DFT results

When an In atom (bonded to 6 O; 2.76 Å from the defect) at interstitial H (charge -1; as a hydroxyl; nearest metals Zn at 2.3 Å, Ga at 2.3 Å, In at 2.6 Å, In at 2.8 Å and In at 2.8 Å) in amorphous InGaZnO4 of low density (4.75 g/cm³) is calculated with r²SCAN (remark: not checked against measurements; a learned potential made the glass; it may ionize in a larger cell; metals trap two of the electrons, and in HSE06 such forms are almost never as stable as charge +1; includes a lasting rearrangement of the glass; without the cell's charged background, about 0.2 eV higher per unit of positive charge; with the core hole its sign may differ), the initial-state indium 1s core-electron binding energy minus its mean value in the film without defects is -0.10 eV and the initial-state ΔBE(In 1s) vs. the same atom without the defect is -0.06 eV.